Q: What does optB88-vdW//rev-vdW-DF2 give for the dissociation of adsorbed Mo(CH2CHCHCH2)3 into adsorbed Mo(CH2CHCHCH2)2(CH2CHCHCH) and H on NH-precovered Mo(110) (9.1 NH per nm²) (1.75 nm² surface supercell) (remark: the same calculation in rev-vdW-DF2 missed its lab check on clean surfaces' barriers; an adsorbed state may be short-lived; the layer has a lower arrangement that the search missed; the barrier may be too low, as DFT didn't follow the whole path)?
A: The transition-state energy relative to the adsorbed reactant is 0.99 eV.

Q: What does rev-vdW-DF2 give for the reaction Rh(C2H4)2(acac)* → Rh(C2H4)2* + acac* on Rh(211) precovered with 7.9 O per nm² (1.78 nm² cell, acac: acetylacetonate) (remark: this method missed its lab check on clean surfaces' barriers; the surface itself rearranges; the barrier may be too high, as the path starts above the reactants' lowest state; the saddle has no imaginary mode on a rigid slab; the layer rearranges into a higher form than its reference, and a lower one may exist; DFT didn't follow the whole path)?
A: The transition-state energy relative to the adsorbed reactant is 1.49 eV.

Q: What does optB88-vdW//rev-vdW-DF2 give for the reaction AlH3(N(CH3)3)* → AlH2(N(CH3)3)* + H* on Ir(111) precovered with 6.8 Cl per nm² (1.03 nm² cell) (remark: the same calculation in rev-vdW-DF2 missed its lab check on clean surfaces' barriers; an adsorbed state may be short-lived; it may split as it lands; the saddle has no imaginary mode on a rigid slab)?
A: The transition-state energy relative to the adsorbed reactant is 0.16 eV.